monoclinic Ba2CuAuO4 (C2/m, no. 12); DFT (PBEsol); B_0: 81 GPa
KRbS (P42/mmc); PET-OMAD-S (machine-learned potential); B_0: 19 GPa
NbOsAs (F-43m); DFT (PBEsol); B_0: 215 GPa
tetragonal Cs2MgI4 (I4/mmm, no. 139); BLYP; B_0: 8 GPa
hexagonal ordered Zr0.5Hf0.5N (P-6m2, no. 187); PET-OMAD-S (machine-learned potential); B_0: 236 GPa
Ba2Cu3O5 (Cmmm); DFT (PBEsol); B_0: 105 GPa
trigonal CsCdTlCl6 (P312, no. 149); rev-vdW-DF2; B_0: 15 GPa
MoGaSb (I4mm); DFT (PBEsol); B_0: 154 GPa
Ba4N2FI (R-3m); PBEsol0; B_0: 48 GPa
orthorhombic HfVB2 (Amm2, no. 38); PET-OMAD-S (machine-learned potential); B_0: 208 GPa
Sr2HfSe4 (I4/mmm); DFT (PBEsol); B_0: 55 GPa
YAuO2 (R-3m); MACE-MPA-0 (machine-learned potential); B_0: 118 GPa
Al2In2NP2As (Pm); DFT (PBEsol); B_0: 82 GPa
orthorhombic ordered Ge0.2Si0.8 (Imma, no. 74); DFT (PBEsol); B_0: 89 GPa
tetragonal In2GeS (I-42d, no. 122); DFT (PBEsol); B_0: 50 GPa
cubic Rb2LiIrO6 (Fm-3m, no. 225); SevenNet-0 (machine-learned potential); B_0: 55 GPa
TlInTi2O7 (C2); DFT (PBEsol); B_0: 123 GPa
cubic BaLaAuGa (F-43m, no. 216); PET-OMat-S (machine-learned potential); B_0: 43 GPa
cubic NbNiGe (F-43m, no. 216); MACE-MPA-0 (machine-learned potential); B_0: 168 GPa
monoclinic La2Hf2O7 (C2/m, no. 12); MACE-MPA-0+D3(BJ) (machine-learned potential); B_0: 92 GPa
tetragonal AlScZr2 (P4mm, no. 99); DFT (PBEsol); B_0: 89 GPa
triclinic CaMnBr5Cl (P1, no. 1); rVV10; B_0: 15 GPa
orthorhombic Ag2ZnSiSe4 (Pmn2_1, no. 31); PET-OMat-S+D3(BJ) (machine-learned potential); B_0: 54 GPa
orthorhombic LuRu2RhB2 (Cmmm, no. 65); DFT (PBEsol); B_0: 243 GPa